Computed values

compound	space group	theory	result
LaCo12B6	R-3m	r2SCAN	electrons per atom (filled shells, La 5d) 2.2; band centre from the Fermi level (filled shells, La 5d) -3.08 eV; electrons per atom (filled shells, La 4f) 0.2; band centre from the Fermi level (filled shells, La 4f) -1.88 eV; electrons per atom (filled shells, Co 3d) 7.8; band centre from the Fermi level (filled shells, Co 3d) -2.28 eV
tetragonal Zr12PtIn3 intermetallic	P4/mmm	r2SCAN	electrons per atom (filled shells, Zr 4d) 3.1; band centre from the Fermi level (filled shells, Zr 4d) -1.44 eV; electrons per atom (filled shells, Pt 5d) 8.9; band centre from the Fermi level (filled shells, Pt 5d) -3.43 eV; electrons per atom (filled shells, In 5s) 1.1; band centre from the Fermi level (filled shells, In 5s) -6.23 eV
CaMg2Ga6	Immm	r2SCAN	electrons per atom (filled shells, Ga 4s) 1.2; band centre from the Fermi level (filled shells, Ga 4s) -6.74 eV; electrons per atom (filled shells, Ga 4p) 2.6; band centre from the Fermi level (filled shells, Ga 4p) -3.05 eV
rhombohedral Na2Ti(OH)6	R-3	r2SCAN+rVV10	electrons per atom (filled shells, Ti 3d) 1.9; band centre from the valence band top (filled shells, Ti 3d) -2.92 eV; electrons per atom (filled shells, O 2p) 5.0; band centre from the valence band top (filled shells, O 2p) -2.19 eV; electrons per atom (filled shells, H 1s) 0.3; band centre from the valence band top (filled shells, H 1s) -5.03 eV
NpSe4Br6	P-1	r2SCAN+rVV10	electrons per atom (filled shells, Np 6d) 2.2; electrons per atom (filled shells, Np 5f) 3.9; band centre from the valence band top (filled shells, Np 5f) -0.87 eV; electrons per atom (filled shells, Se 4p) 3.8; electrons per atom (filled shells, Br 4p) 5.3; band centre from the valence band top (filled shells, Br 4p) -1.86 eV
BaMgAg4Zn2	R-3m	r2SCAN	electrons per atom (filled shells, Ba 5p) 6.0; band centre from the Fermi level (filled shells, Ba 5p) -13.99 eV; electrons per atom (filled shells, Ag 4d) 9.9; band centre from the Fermi level (filled shells, Ag 4d) -5.17 eV; electrons per atom (filled shells, Zn 3d) 10; band centre from the Fermi level (filled shells, Zn 3d) -7.51 eV
triclinic C18H6Br2Cl6N	P-1	r2SCAN+rVV10	electrons per atom (filled shells, Br 4p) 5.0; band centre from the valence band top (filled shells, Br 4p) -2.88 eV; electrons per atom (filled shells, Cl 3p) 5.0; band centre from the valence band top (filled shells, Cl 3p) -3.77 eV
orthorhombic Ti6Mn5In intermetallic	Immm	r2SCAN	electrons per atom (filled shells, Ti 3d) 2.9; band centre from the Fermi level (filled shells, Ti 3d) -1.67 eV; electrons per atom (filled shells, Mn 3d) 5.8; band centre from the Fermi level (filled shells, Mn 3d) -2.24 eV; electrons per atom (filled shells, In 5s) 1.3; band centre from the Fermi level (filled shells, In 5s) -6.41 eV